When the reaction O-H* + SiH3(NsBu2) → O-SiH3* + HNsBu2 (first ligand exchange; NsBu2 = di-sec-butylamido) on OH-functionalized amorphous SiO2 (4.1 groups/nm²) (1.45 nm² cell) is calculated with transition-state theory on HSE06-D3(BJ)//r2SCAN+rVV10 (remark: r2SCAN+rVV10 missed its lab check on barriers; one patch of a glass that a learned potential made; the products lie above the transition state), the log10 of the rate constant of crossing the barrier from an intermediate in s⁻¹, 100 °C is 11.2, the log10 of the rate constant of crossing the barrier from an intermediate in s⁻¹, 200 °C is 11.6, the log10 of the rate constant of crossing the barrier from an intermediate in s⁻¹, 300 °C is 11.8 and the log10 of the rate constant of crossing the barrier from an intermediate in s⁻¹, 400 °C is 12.0.
When the ligand transfer F* + AlCl2(CH3) → Cl* + AlFCl(CH3), which hands Cl to a top Al atom (originally bonded to 2 O and 2 F) on fluorinated α-Al2O3(0001), with 10.2 F per nm² (1.37 nm² cell) is calculated with transition-state theory on HSE06-D3(BJ)//r2SCAN+rVV10 (remark: r2SCAN+rVV10 missed its lab check on barriers; a higher saddle may lie on the way; a lower path may exist; the products lie above the transition state; the starting site has a lower form), the log10 of the unimolecular rate constant in s⁻¹ at 150 °C, adsorbed state to transition state is 4.6, the log10 of the unimolecular rate constant in s⁻¹ at 250 °C, adsorbed state to transition state is 6.2 and the log10 of the unimolecular rate constant in s⁻¹ at 350 °C, adsorbed state to transition state is 7.2.
When the etch step (*Ge)2(*GeH)Ge(SH) + H2O(g) + H2O(g) → (*Ge)2(*GeH)Ge(OH) + H2O(g) + H2S(g) (H2O replacing SH, with a second H2O as the proton's relay) on Ge(100)-(2×1), with one SH and one H on each dimer, and every SH on the same side of the row (at a site where one Ge atom starts bonded to S at 2.26, Ge at 2.45, Ge at 2.46, Ge at 2.50 Å, 1.28 nm² cell) is calculated with transition-state theory on ωB97M-V//r2SCAN+rVV10 (remark: r2SCAN+rVV10 missed its lab check on barriers), the log10 of the unimolecular rate constant in s⁻¹ at 25 °C, adsorbed state to transition state is -12.5, the log10 of the unimolecular rate constant in s⁻¹ at 250 °C, adsorbed state to transition state is -2.3 and the log10 of the unimolecular rate constant in s⁻¹ at 600 °C, adsorbed state to transition state is 3.2.
When the reaction N-SiH(NMe2)2* + N → N-SiH(NMe2)(NMeCH2)* + NH (hydrogen abstraction by a radical; following N-H* + SiH(NMe2)3 → N-SiH(NMe2)2* + HNMe2; the grafted Si is bonded to one NH of the surface) on β-Si3N4(0001) with 6.0 NH2 and 6.0 NH per nm² (1.50 nm² cell) is calculated with transition-state theory on r2SCAN+rVV10 (remark: not checked against measurements; the products lie above the transition state), the common logarithm of the rate coefficient in s⁻¹ for reaction from the adsorbed state at T = 300 °C is 10.2.
We ran transition-state theory on r2SCAN+rVV10 on the etch step (*Si)SiCl3 + Cl(g) → *Si• + SiCl4(g) (Cl• breaking the last Si-Si back bond; once the site has reacted with 2 Cl2) on Si0.5Ge0.5(100)-(2×1), with one Cl on each dimer atom (at a site where one Si atom starts bonded to Cl at 2.05, Cl at 2.06, Cl at 2.06, Si at 2.46 Å, 1.22 nm² cell) (remark: this method missed its lab check on barriers; includes the strain of a crowded layer; one random arrangement of the alloy; semilocal DFT tends to lower or remove radicals' barriers) and found that its log10 of the unimolecular rate constant in s⁻¹ at 25 °C, adsorbed state to transition state is 5.6, its log10 of the unimolecular rate constant in s⁻¹ at 250 °C, adsorbed state to transition state is 8.4 and its log10 of the unimolecular rate constant in s⁻¹ at 600 °C, adsorbed state to transition state is 10.0.
We ran transition-state theory on rev-vdW-DF2//r2SCAN+rVV10 on the reaction Si-H* + SiH3(NiPr2) → Si-SiH3* + HNiPr2 (ligand exchange on a hydrogen-ended surface) on Si(110) saturated with one H on every outermost Si atom (1.25 nm² cell) (remark: not checked against measurements) and found that its log10 of the rate coefficient in s⁻¹ for crossing the barrier out of the adsorbed state at 100 °C is -3.6, its log10 of the rate coefficient in s⁻¹ for crossing the barrier out of the adsorbed state at 200 °C is -0.3, its log10 of the rate coefficient in s⁻¹ for crossing the barrier out of the adsorbed state at 300 °C is 1.8 and its log10 of the rate coefficient in s⁻¹ for crossing the barrier out of the adsorbed state at 400 °C is 3.3.